crystal & system & theory & remark & E_slab+ads − E_slab − E_ads,free [eV] \\
\hline
AlHMe2 adsorbed on α-quartz SiO2(0001) with 9.7 geminal silanols per nm² & coverage 0.70 per nm², intact & r2SCAN+rVV10 & this method missed its lab check; counts from the monomer, though the vapour can be largely dimers & -1.23 \\